Calculated properties

| crystal | space group | functional | result | experimental value |
|---|---|---|---|---|
| monoclinic nickel(II) metaborate (NiB₂O₄) | C2/c | r²SCAN | crystallographic density D_x 4.48 g/cc; decomposition energy (negative if stable) -1 meV atom⁻¹; cohesive energy of the solid 6.22 eV per atom | - |
| cubic Rh₃Ti | Pm-3m | r²SCAN | crystallographic density D_x 10.62 g/cc; decomposition energy (negative if stable) -58 meV atom⁻¹; cohesive energy of the solid 5.92 eV per atom; D(E_F) 0.83 per eV per atom | density = 10.51 g/cm³ |
| cubic Li₂NaSb | Fm-3m | r2SCAN+rVV10 | crystallographic density D_x 3.38 g/cc; decomposition energy (negative if stable) -15 meV atom⁻¹; cohesive energy of the solid 2.49 eV per atom | - |
| YCr(BO3)2 | R-3 | r²SCAN | crystallographic density D_x 4.22 g/cc; decomposition energy (negative if stable) 14 meV atom⁻¹; cohesive energy of the solid 6.64 eV per atom | - |
| cubic In₂Ir₂O₇ | Fd-3m | r²SCAN | crystallographic density D_x 9.62 g/cc; decomposition energy (negative if stable) 42 meV atom⁻¹; cohesive energy of the solid 4.86 eV per atom; D(E_F) 0.37 per eV per atom | - |
| cubic CoSSe | P2₁3 | r²SCAN | crystallographic density D_x 6.07 g/cc; decomposition energy (negative if stable) 24 meV atom⁻¹; cohesive energy of the solid 3.78 eV per atom; D(E_F) 0.29 per eV per atom | - |
| monoclinic rhodium diarsenide (RhAs₂) | P2₁/c | r²SCAN | crystallographic density D_x 8.01 g/cc; decomposition energy (negative if stable) -64 meV atom⁻¹; cohesive energy of the solid 4.29 eV per atom | density = 8.15 g/cm³ (arsenopyrite, 298 K) |
| monoclinic Bi₂In₂Te₅ | Cm | HSEsol | crystallographic density D_x 7.21 g/cc; decomposition energy (negative if stable) 67 meV atom⁻¹ | - |
| tetragonal AlCsS₂ | I4/mcm | r²SCAN | crystallographic density D_x 3.33 g/cc; decomposition energy (negative if stable) 146 meV atom⁻¹; cohesive energy of the solid 3.96 eV per atom | - |
| chalcopyrite zinc tin diarsenide | - | r2SCAN+rVV10 | crystallographic density D_x 5.55 g/cc; decomposition energy (negative if stable) -96 meV atom⁻¹; cohesive energy of the solid 3.05 eV per atom | density = 5.53 g/cm³ (298 K, pycnometry) |
| hexagonal MnO₄RbV | P6₃ | r2SCAN+rVV10 | crystallographic density D_x 3.56 g/cc; decomposition energy (negative if stable) 0 meV atom⁻¹; cohesive energy of the solid 5.37 eV per atom | - |
| Sr2La2MgMnO8 | Pmm2 | r²SCAN | crystallographic density D_x 5.92 g/cc; decomposition energy (negative if stable) -16 meV atom⁻¹; cohesive energy of the solid 5.94 eV per atom | - |
| GdVO4 | I41/amd | r2SCAN+U | crystallographic density D_x 5.48 g/cc; decomposition energy (negative if stable) -204 meV atom⁻¹ | density = 5.47 g/cm³ (single crystal) |
| tetragonal MgRu₂Sc₃ | P4/mmm | r²SCAN | crystallographic density D_x 5.28 g/cc; decomposition energy (negative if stable) -7 meV atom⁻¹; D(E_F) 0.59 per eV per atom | - |
| monoclinic Fe₅Ni₇ | C2/m | r²SCAN | crystallographic density D_x 8.60 g/cc; decomposition energy (negative if stable) 46 meV atom⁻¹; cohesive energy of the solid 4.72 eV per atom; D(E_F) 0.64 per eV per atom | - |
| Ho3Ni2Si3 | Cmcm | r²SCAN | crystallographic density D_x 8.12 g/cc; decomposition energy (negative if stable) -5 meV atom⁻¹; D(E_F) 0.31 per eV per atom | - |
| monoclinic NaSb | P2₁/c | r²SCAN | crystallographic density D_x 4.03 g/cc; decomposition energy (negative if stable) -29 meV atom⁻¹; cohesive energy of the solid 2.27 eV per atom | density = 4.03 g/cm³ (X-ray) |
| BaBe2N2 | I4/mcm | r2SCAN+rVV10 | crystallographic density D_x 4.57 g/cc; decomposition energy (negative if stable) -108 meV atom⁻¹; cohesive energy of the solid 5.11 eV per atom | - |
| tetragonal Fe₂GaMn | I4/mmm | r²SCAN | crystallographic density D_x 7.47 g/cc; decomposition energy (negative if stable) 86 meV atom⁻¹; cohesive energy of the solid 3.90 eV per atom; D(E_F) 0.93 per eV per atom | - |
| SrNi2GeAs | I4mm | GGA-PBEsol | crystallographic density D_x 6.82 g/cc; decomposition energy (negative if stable) 20 meV atom⁻¹; D(E_F) 0.66 per eV per atom | - |
| ErIrIn | P-62m | r²SCAN | crystallographic density D_x 12.65 g/cc; decomposition energy (negative if stable) 7 meV atom⁻¹; D(E_F) 0.58 per eV per atom | - |
| Nb5Ga3 | I4/mcm | r²SCAN | crystallographic density D_x 8.32 g/cc; decomposition energy (negative if stable) 10 meV atom⁻¹; cohesive energy of the solid 5.50 eV per atom; D(E_F) 0.52 per eV per atom | - |
| monoclinic Ag₂CdSe₃SiTe | Cm | r2SCAN+rVV10 | crystallographic density D_x 5.64 g/cc; decomposition energy (negative if stable) 62 meV atom⁻¹; cohesive energy of the solid 3.23 eV per atom | - |
| tetragonal Co₄Fe₃In | P4/mmm | r²SCAN | crystallographic density D_x 8.75 g/cc; decomposition energy (negative if stable) 70 meV atom⁻¹; cohesive energy of the solid 4.51 eV per atom; D(E_F) 0.16 per eV per atom | - |
| tetragonal CdPd₁₅Th₄ | P4/mmm | r²SCAN | crystallographic density D_x 12.19 g/cc; decomposition energy (negative if stable) 1 meV atom⁻¹; cohesive energy of the solid 5.16 eV per atom; D(E_F) 0.16 per eV per atom | - |
| Ag2CuAsSe4 | I-4 | r²SCAN | crystallographic density D_x 5.72 g/cc; decomposition energy (negative if stable) 20 meV atom⁻¹; cohesive energy of the solid 2.96 eV per atom | - |
| cubic CeKO₆SbSr | F-43m | r²SCAN | crystallographic density D_x 5.46 g/cc; decomposition energy (negative if stable) 24 meV atom⁻¹; cohesive energy of the solid 5.26 eV per atom | - |
| trigonal CuMn₂O₆ | P-31m | r2SCAN+U+rVV10 | crystallographic density D_x 5.32 g/cc; decomposition energy (negative if stable) 150 meV atom⁻¹; D(E_F) 0.40 per eV per atom | - |
| tetragonal LiO₂Tl | I4₁/amd | r²SCAN | crystallographic density D_x 8.46 g/cc; decomposition energy (negative if stable) 41 meV atom⁻¹; cohesive energy of the solid 3.57 eV per atom | - |
| monoclinic Ca₄Hf₄O₁₁ | Pm | r²SCAN | crystallographic density D_x 6.86 g/cc; decomposition energy (negative if stable) 68 meV atom⁻¹; cohesive energy of the solid 6.89 eV per atom | - |
| hexagonal Ge₂Ni₃Sc | P6₃/mmc | r²SCAN | crystallographic density D_x 7.52 g/cc; decomposition energy (negative if stable) 52 meV atom⁻¹; cohesive energy of the solid 4.81 eV per atom; D(E_F) 0.60 per eV per atom | - |
| Li5ScCl8 | Cmmm | r²SCAN | crystallographic density D_x 2.19 g/cc; decomposition energy (negative if stable) 3 meV atom⁻¹; cohesive energy of the solid 3.77 eV per atom | - |